Calculated properties

CdHg3ZnSe5 (Imm2, no. 44), Cl dopant on a Se site (site 4 of 5), 1 out of 15 | HSE | computed maximum bandgap in the neighbourhood of the Fermi energy: 0.458 eV | computed electronic gap between occupied and empty levels: 0.000 eV
In4Ga4SSe7 (P1, no. 1), neutral vacant Ga site (site 4 of 4), 32-atom host supercell | HSE06+D3(BJ) | computed maximum bandgap in the neighbourhood of the Fermi energy: 0.851 eV | computed electronic gap between occupied and empty levels: 0.000 eV
Ga2Al3PAs4 (Imm2) | r2SCAN+D3(BJ) | computed maximum bandgap in the neighbourhood of the Fermi energy: 1.722 eV | computed electronic gap between occupied and empty levels: 1.722 eV
Zn4SSe3 (P-43m, no. 215), Sb dopant on a S site, 1 out of 4 | vdW-DF | computed maximum bandgap in the neighbourhood of the Fermi energy: 1.345 eV | computed electronic gap between occupied and empty levels: 0.000 eV